Computed values

Calculations on CrN₃TiZr [Imm2] with MACE-MPA-0 (machine-learned potential) yield an energy of formation of -1.3 eV per atom.
Calculations on Co₂NiRuSi₈ [Cmmm] with DFT (r2SCAN) yield an energy of formation of -0.4 eV per atom.
With DFT (PBE), we obtain for Ta2PbSiGe4 [P-42m] an energy of formation of 0.7 eV per atom.
Calculations on WP2 [Cmc21] with DFT (PBEsol) yield an energy of formation of -0.5 eV per atom.